First-principles data

| Formula | Symmetry | System | Method | Remark | Result |
|---|---|---|---|---|---|
| TiAlIr<sub>2</sub>Co<sub>8</sub> | P-4m2, no. 115 | - | revTPSS | doubtful | N(E) within ~0.4 eV of E<sub>F</sub> 1.125 states/eV per atom; spin polarisation in the vicinity of the Fermi level -59.81 %; highest spin magnetic moment among all atomic sites 1.606 μB |
| Ca<sub>3</sub>Cu<sub>4</sub> | R-3, no. 148 | neutral C<sub>i</sub>, 28 atoms/cell | r²SCAN | - | N(E) within ~0.4 eV of E<sub>F</sub> 0.444 states/eV per atom |
| PuPt2 | Fd-3m | neutral Pu vacancy, 24-atom cell | GAM | - | N(E) within ~0.4 eV of E<sub>F</sub> 2.266 states/eV per atom; spin polarisation in the vicinity of the Fermi level 76.39 %; net μ<sub>spin</sub> per cell 39.22 μB; highest spin magnetic moment among all atomic sites 5.498 μB |
| La<sub>2</sub>Al<sub>2</sub>Ge | Cmcm, no. 63 | - | DFT-LDA | - | N(E) within ~0.4 eV of E<sub>F</sub> 0.646 states/eV per atom |
| Tc<sub>2</sub>P<sub>3</sub> | C2/m, no. 12 | neutral V<sub>Tc</sub> (6-fold site), 30 atoms/cell | HSEsol | - | N(E) within ~0.4 eV of E<sub>F</sub> 0.236 states/eV per atom |
| WPd2 | Immm | neutral Pd-on-W antisite, 27-atom cell | r²SCAN-L | - | N(E) within ~0.4 eV of E<sub>F</sub> 0.659 states/eV per atom |
| Pt<sub>5</sub>SSe<sub>8</sub>Te | P3m1, no. 156 | neutral V<sub>Pt</sub> (site 5 of 5), 45 atoms/cell | MS-PBEl | - | N(E) within ~0.4 eV of E<sub>F</sub> 0.263 states/eV per atom |
| Cu<sub>2</sub>GeS<sub>3</sub> (copper germanium sulfide) | Imm2, no. 44 | Pt<sub>Ge</sub>, 1 of 5 replaced | HSE | - | N(E) within ~0.4 eV of E<sub>F</sub> 0.108 states/eV per atom |
| Hf<sub>2</sub>TiInC | P2/m, no. 10 | - | MS1 | - | N(E) within ~0.4 eV of E<sub>F</sub> 0.640 states/eV per atom |
| Mo2GaC | R3m | Si substituting for C, 1 in 7 | vdW-DF3-opt2 | - | N(E) within ~0.4 eV of E<sub>F</sub> 0.569 states/eV per atom |
| Ba<sub>2</sub>GaAl | R3m, no. 160 | Cu<sub>Ga</sub>, 1 of 7 replaced | rev-vdW-DF2 | - | N(E) within ~0.4 eV of E<sub>F</sub> 0.904 states/eV per atom |
| Sr5InGe2 | Fmmm | - | r²SCAN | - | N(E) within ~0.4 eV of E<sub>F</sub> 0.712 states/eV per atom |
| FePdNi<sub>2</sub>N | P4/mmm, no. 123 | C<sub>N</sub>, 1 of 6 replaced | DFT-LDA | - | N(E) within ~0.4 eV of E<sub>F</sub> 1.044 states/eV per atom; spin polarisation in the vicinity of the Fermi level -37.78 %; net μ<sub>spin</sub> per cell 22.29 μB; highest spin magnetic moment among all atomic sites 2.662 μB |
| Ta<sub>6</sub>Mo<sub>5</sub>Co | Immm, no. 71 | neutral V<sub>Mo</sub> (site 3 of 3), 24 atoms/cell | GGA-PBEsol | - | N(E) within ~0.4 eV of E<sub>F</sub> 0.711 states/eV per atom |
| ScCo<sub>2</sub>In | P4/mmm, no. 123 | neutral Sc<sub>In</sub>, 32 atoms/cell | HISS | - | N(E) within ~0.4 eV of E<sub>F</sub> 0.212 states/eV per atom |
| V<sub>2</sub>MoB<sub>6</sub> | P6/mmm, no. 191 | neutral Vac<sub>Mo</sub>, 54 atoms/cell | r²SCAN | - | N(E) within ~0.4 eV of E<sub>F</sub> 0.381 states/eV per atom |
| Mg4IrPtAl2 | P-6m2 | - | OFR2 | - | N(E) within ~0.4 eV of E<sub>F</sub> 0.455 states/eV per atom |
| cubic Laves phase NbCr<sub>2</sub> | - | - | r²SCAN | - | N(E) within ~0.4 eV of E<sub>F</sub> 1.028 states/eV per atom |
| BaAgPb6 | P4/mmm | - | r²SCAN | - | N(E) within ~0.4 eV of E<sub>F</sub> 0.372 states/eV per atom |
| Ba2MgPd4Sb3 | P-4m2 | neutral C interstitial, 30-atom cell | HISS | - | N(E) within ~0.4 eV of E<sub>F</sub> 0.275 states/eV per atom |
| Sc<sub>4</sub>PdNi<sub>2</sub>Ag | R-3m, no. 166 | - | HSE | - | N(E) within ~0.4 eV of E<sub>F</sub> 0.531 states/eV per atom |
| In3SbSe2 | I4/mmm | - | r²SCAN | doubtful | N(E) within ~0.4 eV of E<sub>F</sub> 0.274 states/eV per atom |
| Ta<sub>2</sub>Mo | P-3m1, no. 164 | Zr<sub>Ta</sub> (next to 6 Mo and 2 Ta), 1 of 24 replaced | r²SCAN | - | N(E) within ~0.4 eV of E<sub>F</sub> 0.971 states/eV per atom |
| Ti2W10Al3Cu | Fmm2 | - | BEEF-vdW | - | N(E) within ~0.4 eV of E<sub>F</sub> 0.805 states/eV per atom |
| CaTi<sub>2</sub>O<sub>4</sub> | Cmcm, no. 63 | Ba<sub>Ca</sub>, 1 of 6 replaced | HSE | - | N(E) within ~0.4 eV of E<sub>F</sub> 0.038 states/eV per atom |
| Ti<sub>5</sub>Si | Cmmm, no. 65 | - | WC | - | N(E) within ~0.4 eV of E<sub>F</sub> 1.307 states/eV per atom |
| RhCu<sub>5</sub> | Cmmm, no. 65 | neutral V<sub>Rh</sub>, 36 atoms/cell | GGA-PBEsol | - | N(E) within ~0.4 eV of E<sub>F</sub> 0.517 states/eV per atom |
| TaWC | P-3m1, no. 164 | - | HSE | - | N(E) within ~0.4 eV of E<sub>F</sub> 0.278 states/eV per atom; shear modulus (VRH average) 179.8 GPa; Hill-averaged Young's modulus 451.7 GPa; elastic modulus C<sub>11</sub> 558.4 GPa; elastic modulus C<sub>12</sub> 168.2 GPa; elastic modulus C<sub>13</sub> 186.9 GPa |
| Pd<sub>2</sub>AuAgSn<sub>4</sub> | P2/m, no. 10 | neutral Au<sub>Sn</sub> (next to 1 Ag, 2 Au and 3 Pd), 32 atoms/cell | HSE | - | N(E) within ~0.4 eV of E<sub>F</sub> 0.332 states/eV per atom |
| CaAg<sub>6</sub>Ga<sub>4</sub> | P-6m2, no. 187 | Ge<sub>Ga</sub> (9-fold site), 1 of 12 replaced | r²SCAN | - | N(E) within ~0.4 eV of E<sub>F</sub> 0.338 states/eV per atom |
| LaRh2P2 | P4/nmm | - | TASK | - | N(E) within ~0.4 eV of E<sub>F</sub> 0.479 states/eV per atom |
| HfTaS2Te2 | P3m1 | neutral Te vacancy defect (next to 3 Ta), 24-atom cell | rev-vdW-DF2 | - | N(E) within ~0.4 eV of E<sub>F</sub> 0.370 states/eV per atom |